[DFT-r2SCAN] Ba3MgRe2N6 [P-3m1]: r2SCAN band gap without spin-orbit coupling = 1.48 eV